Calculated properties

crystal & space group & theory & remark & harmonic mean of the directional hole effective masses [mₑ] \\
\hline
La$_{3}$AuO$_{6}$ & P2/m & vdW-DF2 & doubtful & 1.915 \\
C$_{6}$H$_{4}$BCl$_{3}$N$_{2}$Se & C2/m & rVV10 & doubtful & 2.356 \\